Simulation summary

Crystal & Symmetry & Case & Theory & Remark & Result \\
\hline
amorphous Ta2O5 with 4.7 OH per nm² & - & C atom (bonded to 3 H and Si; one of 3 alike) of intact adsorbed SiMe3(NMe2), coverage 0.79 per nm² & HSE06 ΔSCF on r2SCAN+rVV10 geometries & its lab check passed, but had no case like this; one small patch, and a learned potential made the glass; the surface is metastable, as it has a lower form; at best metastable, as a reacted form is lower & core-level C 1s binding energy (from the vacuum level of the adsorbate-free surface, calibrated to one measured line) 288.78 eV \\
4H-SiC & - & Mg_{Si}-P_{C} associate, 4H polytype, charge 0, spin 1/2, on the quasi-cubic site of C and the quasi-cubic site of Si, about Cs symmetry, nucleus: Si with 4 C at 1.85 to 1.89 Å, 1.85 Å from the atom with the most spin, mean of 2 alike & HSE06 & - & net spin on the atom (in its Voronoi cell) 0.000 electrons; net s spin on the atom (in its PAW sphere) -0.003 electrons; net p spin on the atom (in its PAW sphere) -0.007 electrons; net d spin on the atom (in its PAW sphere) 0.009 electrons \\
SiF₃CH₃* on Si-terminated HfSi(210) (cell axes b < c < a) & - & - & optB88-vdW//rev-vdW-DF2 & the same calculation in rev-vdW-DF2 missed its lab check & adsorption energy (negative if bound) -0.66 eV; formation energy (against CH4(g), SiH4(g), HF(g) and H2(g)) -4.68 eV \\
oxidation by aqueous H₂O₂ plus HCl of the Si-Si back bond of SiH(OH)-Si on an edge of an H-capped Si10 cluster ((100) model) & - & stepwise oxidation mechanism, with 3 additional explicit waters, etchant as a preformed complex at 1 M & ωB97M-V/SMD//B3LYP-D4 & this method missed its lab check & electronic energy of the reactant complex relative to the separated reactants -45.5 kJ/mol; electronic energy of the first transition state relative to the separated reactants (Si-O forms and H transfer) -9.1 kJ/mol; electronic energy of the intermediate relative to the separated reactants (adduct) -11.0 kJ/mol; electronic energy of the second transition state relative to the separated reactants (Si-O forms, Si-Si breaks, O-O breaks and 2 H transfers) 47.9 kJ/mol; electronic energy of the product complex relative to the separated reactants -556.1 kJ/mol \\
diffusion of the N self-interstitial along the Σ13 (31-40) twin boundary in WC-type TaN & - & - & PBEsol & not checked against measurements & segregation energy from the same defect in bulk TaN (negative if bound) -5.16 eV \\
MoOCl₃* → MoCl₃* + O* on Mo(110) precovered with 14.3 Al/nm² & - & slab area 1.12 × 10⁻¹⁴ cm² per cell & rev-vdW-DF2 & further bonds break past the saddle & Mo-O distance in the transition state (breaking bond) 2.62 Å; magnitude of the transition state's imaginary frequency (rigid slab) 78 cm-1; net Bader charge on the adsorbate in the transition state -3.94 e; zero-point correction to the forward barrier -0.03 eV \\
Pt on Ru's site in amorphous Ru37Ta37N26 & - & mean over sites & PBEsol on r2SCAN geometries & not checked against measurements; a learned potential made the glass; only 2 sites gave a value; sites were chosen for an easy hop of the host's atom & barrier to hop into a neighbouring Ru vacancy 1.09 eV \\
monoclinic (P21/c) Hf0.5Zr0.5O2 with La on 6.25% of the cation sites and Cl on 3.12% of the anion sites & - & stress-free, one quasi-random Hf15Zr15La2O62Cl2 cell & r2SCAN & not checked against measurements & calculated band gap (counting any defect levels) 4.18 eV \\
product complex of the gas-phase ligand exchange Cu(acac)2 + Al(CH3)3 → Cu(acac)(CH3) + Al(acac)(CH3)2 & - & doublet; acac: acetylacetonate & ωB97X-D3(BJ) & - & Al-O distance (bond that the reaction forms) 1.90 Å; Al-O Mayer bond order (bond that the reaction forms) 1.04 \\
oxygen vacancy in low-density amorphous InGaZnO₄ (5.24 g/cm³) & - & number of atoms: 168, sample index: 3 & HSE06 (relaxed in HSE06) + transition-state theory with r2SCAN prefactors & a learned potential made the glass; not checked against measurements; corrected for the glass's own relaxation & log10 of the defect's diffusivity in cm²/s (at 100 °C, Fermi level at the conduction band minimum, with trapping at charge 0) -21.9; log10 of the defect's diffusivity in cm²/s (at 200 °C, Fermi level at the conduction band minimum, with trapping at charge 0) -17.3; log10 of the defect's diffusivity in cm²/s (at 300 °C, Fermi level at the conduction band minimum, with trapping at charge 0) -14.3; log10 of the defect's diffusivity in cm²/s (at 400 °C, Fermi level at the conduction band minimum, with trapping at charge 0) -12.2 \\
amorphous SiO2 on β-Ga2O3(-201) & - & O atom (bonded to 2 Si at 1.62 Å with an angle of 165°; 5.5 Å from the defect's centre; 4.3 Å into the amorphous SiO2 from the interface) at an O vacancy (charge 0; 1.3 Å into the amorphous SiO2 from the interface) in a stack & PBEsol ΔSCF on HSE06 geometries & atoms' shifts narrowly missed their lab check; one small model of the interface; includes this model's interface dipole & core-level O 1s binding-energy shift (relative to the mean line inside the β-Ga2O3 without the defect) 1.26 eV; initial-state part of the O 1s shift (relative to the mean line inside the β-Ga2O3 without the defect) -0.16 eV; final-state (screening) part of the O 1s shift (relative to the mean line inside the β-Ga2O3 without the defect) 1.42 eV \\
P63mc ZnO containing 2.6×10²¹ cm⁻³ of P_Zn substitutional defects (6.25% of Zn sites) & - & supercell with periodic neutral dopants, lattice constants from r2SCAN for the undoped host, m site, no spin-orbit & TASK on r2SCAN geometries & not checked against measurements & Fermi level above the conduction band edge (undoped host with as many electrons in rigid bands) 1.711 eV; density of states at the Fermi level (undoped host with as many electrons in rigid bands) 3.2e+21 per eV per cm³ \\
amorphous phase of In-Ga-Zn-O with 1:1:4 cation stoichiometry & - & Ga atom (bonded to 4 O; 3.72 Å from the defect) at an O vacancy holding one H (charge +1; as H on metal; the missing O was bonded to 1 Ga and 2 Zn; nearest metals Ga at 1.8 Å, Zn at 2.1 Å, Zn at 2.8 Å, Zn at 3.2 Å and Zn at 3.3 Å) & HSE06 on r2SCAN geometries & such values missed their lab check; a learned potential made the glass & quadrupole coupling C_Q of ⁷¹Ga 20.6 MHz \\
Nb₄N₃ & I4/mmm & Pd in solid solution, element-rich limits at μi = μi(pure element) or where a vacancy formation energy reaches zero, other compounds neglected & PBEsol on r2SCAN geometries & the same calculation in r2SCAN missed its lab check & equilibrium activation energy of diffusion by Nb vacancies, from its most stable site (Nb-rich) 5.28 eV; equilibrium activation energy of diffusion by Nb vacancies, from its most stable site (N-rich) 3.25 eV \\
As₂Se₃ & C2/m & Taᵢ & r2SCAN+rVV10 with HSE06 band edges & a lower state may be missing; the guest may have taken a host atom's site; a charge may not be stable; a further charge may be stable; this method missed its lab check & highest stable charge 5 e \\
one P atom on free-standing monolayer 1H-WS2 with one S vacancy in the upper face & - & where it lands from above & r2SCAN+rVV10 & - & calculated gap between the filled and empty levels at Γ (in a periodic sheet of 80 atoms) 0.18 eV \\
non-polar orthorhombic (Pbcn) Hf0.5Zr0.5O2 with C on 3.12% of the anion sites and compensating vacancies on 3.12% of the O sites & - & 0 GPa, Hf₁₆Zr₁₆C₂O₆₀ quasirandom supercell, single configuration & r2SCAN+rVV10 & not checked against measurements & energy relative to the polar Pca21 phase 165.0 meV per formula unit \\
amorphous phase of In-Ga-Zn-O with 1:3:6 cation stoichiometry & - & Zn atom (bonded to 4 O; 3.75 Å from the defect) at an O vacancy (charge 0; the missing O was bonded to 2 Ga and 2 Zn; nearest metals Ga at 1.5 Å, Zn at 1.6 Å, Zn at 2.3 Å, Ga at 2.7 Å and Ga at 3.5 Å) & LAK on r2SCAN geometries & such values missed their lab check; a learned potential made the glass; the sign means little, as η is near 1 & quadrupole coupling C_Q of ⁶⁷Zn 20.6 MHz \\
a-HfO₂/a-In₃GaZn₂O₈ stack & - & O atom (bonded to 1 H at 0.96 Å and 2 Hf at 2.15 to 2.25 Å; bonded to the added H; 1.0 Å into the amorphous HfO2 from the interface) at an O vacancy with added NH (charge +6; 0.7 Å into the amorphous In3GaZn2O8 from the interface) in a stack & r2SCAN ΔSCF on HSE06 geometries & atoms' shifts narrowly missed their lab check; one small model of the interface; includes a wider rearrangement of the stack; atoms move off their sites; the passivant doesn't stay bonded at the defect; a lower structure may be missing & core-level O 1s binding-energy shift (relative to the mean line inside the amorphous HfO2 without the defect) 2.26 eV \\
silicon (100) surface in the 2×1 reconstruction with one fluorine atom bonded to each dimer atom & - & C atom (in C6H18N3Ti; bonded to 3 H and N; one of 6 alike) of reacted Ti(NMe2)4 (split into C6H18FN3Ti (with F from the slab, with no bond to the surface) and C2H6N (on Si)), surface concentration Γ = 0.85 nm⁻² & r2SCAN+rVV10 & other products may be lower & shortest bond length C-H 1.09 Å; longest bond length C-H 1.10 Å; bond length C-N 1.44 Å; height above the adsorbate-free surface's top heavy atom 3.2 Å \\
a single Al adatom at a B step (with a triangular microfacet) of Ru(0001) & - & - & RPBE & the same calculation in r2SCAN+rVV10 missed its lab check on metal adatoms & adsorption energy at the step's foot, from the free atom (negative if bound) -4.389 eV \\
normal spinel MgAl₂O₄ & - & Li_{Al} & r2SCAN with HSE06 band edges + a polaron self-interaction correction & the host's gap may be too narrow & transition level above valence band (-1/-2) 2.78 eV; transition level below conduction band (-1/-2) 4.41 eV \\
amorphous indium aluminum zinc oxide (In:Al:Zn = 3:1:2 in atomic ratio) with interstitial hydrogen & - & - & r2SCAN & a learned potential made the glass; not checked against measurements; the RPA puts such levels lower in energy & standard deviation over sites of the transition level (+1/-1, counting only the hydride at -1) 0.19 eV \\
zb-ZnO:Al with Al on 4.17% of cation sites and compensating cation vacancies on 2.08% & - & 0 GPa, Zn₄₅Al₂O₄₈ quasirandom supercell, single configuration & r2SCAN+rVV10 & - & effective coordination number of Zn 4.0; mean bond length of Zn 1.964 Å; effective coordination number of Al 4.0; mean bond length of Al 1.778 Å; effective coordination number of O 3.9; mean bond length of O 1.951 Å \\
adsorbate-free hexagonal La₂O₃(0001) & - & etch step Br2(g) → Br and Br, at the surface (Br2 breaking its Br-Br bond), simulation box with 1.20 nm² in-plane area & r2SCAN+rVV10 & - & zero-point correction to the adsorption energy before reaction 0.02 eV; zero-point correction to the reaction energy (from the separated reactants to the product) 0.03 eV \\
cubic Y₂O₃ & - & Bi_{Y}, Y site with 6 O ligands, mean bond length 2.28 Å, net spin moment 1 μB when the charge is -3 and 0 μB when it is -4 & DD-r2SCAN & one charge is never the lowest (negative U); it has rearranged away from the named sites; the same atoms are lower as another defect; such values missed their lab check & vertical photoionization energy (electron release from charge -4) 1.92 eV \\
reaction Sc(Me-amd)Cp2* → Sc(CH3NC(CH3)NCH2)Cp2* + H* on Al/Sc-terminated Al3Sc(111) precovered with 3.4 C2H5 per nm² & - & 2.03 nm² cell, Me-amd: N,N'-dimethylacetamidinate & harmonic transition-state theory on r2SCAN+rVV10//rev-vdW-DF2 & the same calculation in rev-vdW-DF2 missed its lab check on clean surfaces' barriers; may be too fast, as any rise to the separated fragments isn't counted & log10 of the forward rate constant in s⁻¹ (200 °C) -1.5; log10 of the forward rate constant in s⁻¹ (300 °C) 0.9; log10 of the forward rate constant in s⁻¹ (400 °C) 2.6; log10 of the reaction probability per collision from the gas (300 °C, if the layer doesn't block it) -11.5 \\
β-Si₃N₄(0001) with surface group densities of 6.0 nm⁻² for NH₂ and 6.0 nm⁻² for NH & - & etch step (*N)2(*NH)SiBr + H2O(g) → (*N)2(*NH)Si(OH) + HBr(g) (H2O replacing Br), simulation box with 1.50 nm² in-plane area & HSE06-D3(BJ)//r2SCAN+rVV10 & not checked against measurements & adsorption energy before reaction (negative if bound) -0.48 eV; reaction energy (from the separated reactants to the separated products) 0.19 eV; reaction energy (from the separated reactants to the separated products, at the best site found) -0.18 eV; reaction energy (from the separated reactants to the adsorbed products, before desorption) -0.30 eV \\
pristine (110) surface of rutile SnO₂ & - & ordered monolayer of the carboxylic acid C19H38O2 (R-COOH → RCOO* + H*, R = octadecyl, H* on a surface anion) & optB88-vdW on rev-vdW-DF2 geometries & this kind of calculation missed its lab check; sensitive to the slab's thickness; at one density or more, not every molecule is bonded to the surface; at one density or more, protons moved, so the layer isn't quite the equation's product & packing density with the lowest energy per molecule (out of 2.33, 3.11 and 4.66) 2.33 molecules/nm² \\
wurtzite ZnO with Sc on 12.5% of the cation sites and compensating vacancies on 6.25% of the cation sites & - & stress-free, one quasi-random Zn39Sc6O48 cell, uniform polarization reversal through the layered hexagonal structure & LDA & - & spontaneous polarization (half the charge switched along c) 71.4 μC/cm² \\
Cu₃Sn & Pmmn & D0a, cell axes b < c < a, (010) plane sheared toward [001], stress-free in all other components & PBEsol & - & true shear stress (at 1.4% shear strain) 0.81 GPa; true shear stress (at 3.5% shear strain) 1.92 GPa; true shear stress (at 7% shear strain) 3.54 GPa; true shear stress (at 8.8% shear strain) 4.21 GPa; true shear stress (at 10.5% shear strain) 4.72 GPa; true shear stress (at 12.2% shear strain) 4.86 GPa \\
bond-breaking step that turns adsorbed SiF₃N(CH₃)₂ into adsorbed SiF₂N(CH₃)₂ plus fluorine adatom on Si/Ti-terminated Ti₅Si₃(0001) & - & - & harmonic transition-state theory on rev-vdW-DF2 & this method missed its lab check on barriers; the program warned about an electronic state; the barrier may be too low, as DFT didn't follow the whole path & log10 of the forward rate constant in s⁻¹ (200 °C) 11.9; log10 of the forward rate constant in s⁻¹ (300 °C) 12.1; log10 of the forward rate constant in s⁻¹ (400 °C) 12.2; log10 of the backward rate constant in s⁻¹ (300 °C, per site at unit coverages) -1.3; log10 of the reaction probability per collision from the gas (300 °C) 0.0 \\